DFT results

Task: estimate the strained cells' stresses (r2SCAN) result for NaScS<sub>2</sub> in P6<sub>3</sub>/mmc (temperature: 300, bands: hse06, carriers: holes, doping: 19).
Answer: longitudinal modulus used as AMSET input 99 GPa

Q: What does strained cells' stresses (r2SCAN) give for Ba<sub>3</sub>Mg<sub>4</sub>Cd<sub>2</sub>As<sub>6</sub> in P31m (temperature: 300, bands: hse06, carriers: electrons, doping: 19)?
A: The longitudinal modulus used as AMSET input is 97 GPa.

Task: estimate the strained cells' stresses (r2SCAN+rVV10) result for sulvanite-type copper niobium sulfide (temperature: 600, bands: hse06, carriers: electrons, doping: 21).
Answer: longitudinal modulus used as AMSET input 85 GPa

Task: estimate the strained cells' stresses (r2SCAN) result for tetragonal KN3 in I4/mcm (temperature: 300, bands: hse06, carriers: holes, doping: 19).
Answer: longitudinal modulus used as AMSET input 43 GPa

Q: What does strained cells' stresses (r2SCAN+rVV10) give for AuCl in Cmme (temperature: 300, carriers: holes, doping: 19)?
A: The longitudinal modulus used as AMSET input is 29 GPa.

Task: estimate the strained cells' stresses (r2SCAN) result for Ga<sub>2</sub>Al<sub>4</sub>O<sub>9</sub> in C2/c (temperature: 300, bands: hse06, carriers: holes, doping: 19).
Answer: longitudinal modulus used as AMSET input 437 GPa

Task: estimate the strained cells' stresses (r2SCAN) result for Be<sub>3</sub>PdS<sub>4</sub> in P4<sub>2</sub>/mmc (temperature: 300, bands: hse06, carriers: holes, doping: 19).
Answer: longitudinal modulus used as AMSET input 162 GPa

Task: estimate the strained cells' stresses (r2SCAN) result for Cu<sub>3</sub>TaPdTe<sub>4</sub> in P-43m (temperature: 300, bands: hse06, carriers: electrons, doping: 19).
Answer: longitudinal modulus used as AMSET input 100 GPa

Task: estimate the strained cells' stresses (r2SCAN+rVV10) result for Ge2SbP3 in Pnma (temperature: 300, bands: hse06, carriers: holes, doping: 19).
Answer: longitudinal modulus used as AMSET input 49 GPa

Q: What does strained cells' stresses (r2SCAN) give for ZnBe<sub>4</sub>Se<sub>5</sub> in R3m (temperature: 300, bands: hse06, carriers: holes, doping: 19)?
A: The longitudinal modulus used as AMSET input is 139 GPa.

Task: estimate the strained cells' stresses (r2SCAN+rVV10) result for tin(IV) selenide in P4<sub>2</sub>/nmc (temperature: 300, bands: hse06, carriers: electrons, doping: 19).
Answer: longitudinal modulus used as AMSET input 45 GPa

Task: estimate the strained cells' stresses (r2SCAN+rVV10) result for Au<sub>2</sub>BrCl in Cmm2 (temperature: 300, carriers: holes, doping: 19).
Answer: longitudinal modulus used as AMSET input 31 GPa

Task: estimate the strained cells' stresses (r2SCAN+rVV10) result for AgAlTe2 in P-4m2 (temperature: 300, carriers: holes, doping: 19).
Answer: longitudinal modulus used as AMSET input 72 GPa

Task: estimate the strained cells' stresses (PBEsol) result for SmBiO<sub>2</sub>S in P3m1 (temperature: 300, carriers: holes, doping: 19).
Answer: longitudinal modulus used as AMSET input 183 GPa

Task: estimate the strained cells' stresses (r2SCAN) result for Li<sub>6</sub>MgO<sub>4</sub> in P4<sub>2</sub>/nmc (temperature: 300, bands: hse06, carriers: holes, doping: 19).
Answer: longitudinal modulus used as AMSET input 182 GPa

Q: What does strained cells' stresses (r2SCAN+rVV10) give for Ge<sub>2</sub>AsP<sub>3</sub> in Pnma (temperature: 300, bands: hse06, carriers: holes, doping: 19)?
A: The longitudinal modulus used as AMSET input is 57 GPa.